alpha-quartz SiO2 in P3221, Zr on Si's site, charge -1, spin 1/2, about C2 symmetry, nucleus: Si with 4 O at 1.58 to 1.63 Å, 3.21 Å from the atom with the most spin, mean of 2 alike
functional: HSE
remark: a lower, rearranged state exists
net spin on the atom (in its Voronoi cell): 0.007 electrons
net d spin on the atom (in its PAW sphere): 0.001 electrons